Computed values

At the DFT-r2SCAN level, Mo3GeSi5 (I4mm) shows a cell volume per atom of 13.7 Å³ per atom.
According to DFT-HSE06, NiAgAu2In2 (P3m1) has a lowest q = 0 optical phonon frequency ν_opt (minus sign if imaginary) of 42.66 cm-1.